## barium lanthanum zinc oxide BaLa2ZnO5 (I4/mcm, tetragonal), (101) slab, outermost layer half a layer of O, subsurface La
r²SCAN results
computed Eg(surface): 3.11 eV